At the r2SCAN+rVV10 level, the reaction Si-H* + MoO2Br2 → Si-Br* + MoHO2Br on Si(100)-(2×1), with one H on each dimer atom (1.18 nm² cell) (remark: not checked against measurements) shows a reaction energy from the separated reactants to the adsorbed products of 0.04 eV, a ΔE_rxn (separated reactants → separated products) of 0.56 eV and a desorption energy of the gaseous by-product of 0.52 eV.

At the optB88-vdW//rev-vdW-DF2 level, the reaction Mo(CH2CHCH2)(Cp)* → Mo(Cp)* + CH2CHCH2* on Mo(111) (remark: this method puts whole depositions too far uphill) shows a reaction energy relative to isolated adsorbed species, without coadsorbate interactions of -0.62 eV.